Computed values

Compound; Space group; System; Theory; Volume [Å3/atom]
tetragonal HfMoC2; P4/mmm; -; MACE-MPA-0 (machine-learned potential); 11
cubic Zr3SiO8; P-43m; under uniaxial strain of +2.4% in the [110] direction; PBEsol; 11
monoclinic Hf3ZrSe8; C2/m; -; PET-OMat-S+D3(BJ) (machine-learned potential); 24
orthorhombic InGaPSb; Pmm2; biaxially strained by -2.4% in the (100) plane; PBE; 27
trigonal Ge2Sn; P-3m1; -; PET-OMat-S (machine-learned potential); 28
monoclinic GePb2O6; C2; -; PBE; 14
SnSi7C8; P3m1; -3% uniaxial strain along [11-20]; SevenNet-l3i5 (machine-learned potential); 11
Pb2CdSn3Te6; P4/mmm; -1% uniaxial strain along [110]; PBE; 33